{"formula": "gas-phase protolysis NiCp(NO) + N2H4 → Ni(NH2NH)(NO) + CpH", "xc": "ωB97X-D3(BJ)", "H-C distance (new bond, second product) [angstrom]": 1.11, "H–C Mayer bond order in the second product (new bond)": 0.92}
{"formula": "the gas-phase protolysis AlH(CH3)2 + HN(CH3)2 → Al(N(CH3)2)(CH3)2 + H2", "xc": "transition-state theory with Eckart tunneling on r²SCAN-D4//ωB97X-D3(BJ)", "remark": "the same calculation in ωB97M-V missed its lab check on rates", "log10(k_∞/cm³ molecule⁻¹ s⁻¹) at 100 °C": -11.6, "log10(k_∞/cm³ molecule⁻¹ s⁻¹) at 200 °C": -12.2, "log10(k_∞/cm³ molecule⁻¹ s⁻¹) at 300 °C": -12.6, "log10(k_∞/cm³ molecule⁻¹ s⁻¹) at 400 °C": -12.8}
{"formula": "zinc blende CdTe", "sg": "F-43m", "case": "substitutional Mo impurity at the Cd site", "xc": "r²SCAN+rVV10", "remark": "the spin is unsure", "number of unpaired spins in charge state +2": 2, "number of unpaired spins in charge state +1": 3}
{"formula": "α-cristobalite SiO2(101) with 2.4 OSiMe3 and 2.4 OH per nm²", "case": "P atom (in a molecule with no bond to the surface; bonded to 3 O and C) of intact adsorbed BuPO3H2, coverage 0.61 per nm²", "xc": "PBEsol ΔSCF on r²SCAN+rVV10 geometries", "remark": "not checked against measurements; one of several forms of this termination", "core-level P 2p3/2 binding-energy shift (relative to P bonded to 3 O and C in gaseous BuPO3H2) [eV]": -1.07}
{"formula": "gas-phase reaction LaCp2(OSiMe3) → LaCp2 + OSiMe3", "xc": "PBE0-D3(BJ)", "remark": "not checked against measurements", "reaction entropy ΔS_r (298 K, 1 bar) [J/(mol K)]": 172}
{"formula": "MoOBr3(a) → MoBr3(a) + O(a) on the Si-terminated (110) face of Mo5Si3", "xc": "rev-vdW-DF2", "remark": "this method missed its lab check", "forward activation barrier from the adsorbed reactant [eV]": 0.25}
{"formula": "β-Si3N4(0001) surface terminated with 6.0 NH2 and 6.0 NH per nm²", "case": "band of the twist of CH2 bonded to C and N (mixed with the rock of CH3 bonded to C; one mode per cell) at the reacting site after the step N-Hf(NH2)(NEtMe)2* + NH3 → N-Hf(NH2)2(NEtMe)* + HNEtMe (earlier: Hf(NEtMe)4 binds at N-H and loses NEtMe as HNEtMe, then NH3 replaces the grafted group's NEtMe with NH2, releasing HNEtMe), cell covering 1.5 square nanometres", "xc": "DFT-PBEsol", "remark": "such values missed their lab check in r2SCAN+rVV10; the product may have lower forms", "harm. freq. [1/cm]": 1231}
{"formula": "a-Ga-Zn-O (cation ratio Ga:Zn = 1:2)", "case": "H atom (of a hydroxyl; nearest O at 0.973 and 1.97 Å; its O has Zn at 1.88 Å (which has 4 O), Zn at 1.90 Å (3 O)) at interstitial H (charge -1; as a hydroxyl; nearest metals Zn at 2.4 Å, Zn at 2.4 Å, Ga at 2.5 Å, Zn at 2.9 Å and Zn at 3.1 Å)", "xc": "LAK on r²SCAN geometries", "remark": "such values missed their lab check, which had only other elements; a learned potential made the glass; metals trap two of the electrons, and in HSE06 such forms are almost never as stable as charge +1; includes a lasting rearrangement of the glass", "²H quadrupolar coupling constant (C_Q) [MHz]": 0.266, "EFG tensor asymmetry": 0.05}
{"formula": "Al7BN8", "sg": "Cm", "case": "Sc on Al's site, an ordered alloy, on the 4b site with 4 N neighbours at a mean 1.90 Å", "xc": "r²SCAN with HSE06 band edges", "remark": "a further charge may be stable", "highest thermodynamically stable charge state [e]": 2}
{"formula": "cyclo[C(CH3)(SiCl3)CHCHCHCH]* splitting into cyclo[C(CH3)(SiCl2)CHCHCHCH]* and Cl* on Si-terminated HfSi(210) (lattice axes b < c < a)", "xc": "harmonic transition-state theory on optB88-vdW//rev-vdW-DF2", "remark": "the same calculation in rev-vdW-DF2 missed its lab check on barriers", "log10(k_1/s⁻¹), forward step, T = 200 °C": 5.2, "log10(k_1/s⁻¹), forward step, T = 300 °C": 6.6, "log10(k_1/s⁻¹), forward step, T = 400 °C": 7.5, "log10 of the backward rate constant in site⁻¹ s⁻¹ at 300 °C and unit coverages": -11.4, "log10 of the reactive sticking probability at 300 °C": -1.9}
{"formula": "wurtzite GaN with Zn on 16.7% of the cation sites and Sn on 16.7% of the cation sites", "case": "stress-free, one quasi-random Ga32Zn8Sn8N48 cell, lowest unconstrained path found for polarization reversal in 48 formula units", "xc": "DFT-PBEsol", "remark": "not checked against measurements", "energy barrier for polarization reversal [meV per formula unit]": 93.8}
{"formula": "aqueous Sc-O scission with F⁻ as the etching species (ScCl2(H2O)-OSc(OH)2(H2O) cluster for Sc2O3)", "case": "3 additional explicit water molecules, 1 M etchant, pathway in which the metal first binds the incoming group", "xc": "PBE0-D3(BJ)/SMD//B3LYP-D4", "remark": "this method missed its lab check; the change with temperature is unreliable; another path, with a much lower barrier, may be taken instead; the metal has fewer neighbors than in many solids, so may react far more easily than its film; the metal may hold too few waters; ωB97M-V's barriers on metals are below measured ones; forms with a further bridge, which can be much lower, were left out", "base-10 logarithm of the per-bond Eyring rate in s⁻¹ at 80 °C and an etchant concentration of 1 mol L⁻¹": 6.3}